Calculated properties

1. Y2Os3Be (P63/mmc): r2SCAN, for the best-conducting or the mean polarisation lowest plasmon excitation energy (polarization-averaged or polarized along the best-conducting direction) 17.22 eV